{"compound": "cubic diamond (carbon)", "system": "defect pair of a substitutional boron atom and a substitutional germanium atom, charge 0, spin 1/2, about C3v symmetry, nucleus: C with 1 B at 1.54 Å and 3 C at 1.54 Å, 1.54 Å from the atom with the most spin, mean of 3 alike", "method": "r2SCAN on HSE06 geometries", "remark": "in a test radical the isotropic part was over 25% off the all-electron value", "isotropic HFCC for ¹³C [MHz]": 1.97, "b(¹³C) (where A∥ = a + 2b) [MHz]": 5.18}
{"compound": "monoclinic zirconium oxide", "system": "defect pair of aluminum incorporated on the zirconium sublattice and carbon incorporated on the oxygen sublattice, charge 0, spin 1/2, on the O site with 3 Zr at a mean 2.09 Å, about C1 symmetry, nucleus: C with 1 O at 1.45 Å, 1 Al at 1.95 Å and 2 Zr at 2.22 to 2.78 Å, part of the defect and with the most spin", "method": "HSE06", "remark": "this charge is never the stable one", "isotropic HFCC for ¹³C [MHz]": 83.9, "b(¹³C) (where A∥ = a + 2b) [MHz]": 65.6, "atomic spin population (Voronoi partitioning) [electrons]": 0.726, "Ns↑ − Ns↓ in the atom's PAW sphere [electrons]": 0.024, "atomic p spin population ρp (PAW sphere) [electrons]": 0.358}
{"compound": "4H-carborundum", "system": "defect pair of a silicon-on-carbon antisite and an oxygen interstitial defect, 4H polytype, charge +1, spin 1/2, on the quasi-cubic site of C, about C1 symmetry, nucleus: C with 4 Si at 1.87 to 1.89 Å, 5.91 Å from the atom with the most spin", "method": "HSE06", "remark": "this charge is never the stable one", "isotropic HFCC for ¹³C [MHz]": 16.3, "b(¹³C) (where A∥ = a + 2b) [MHz]": 2.50, "atomic spin population (Voronoi partitioning) [electrons]": 0.025, "Ns↑ − Ns↓ in the atom's PAW sphere [electrons]": 0.003, "atomic p spin population ρp (PAW sphere) [electrons]": 0.012}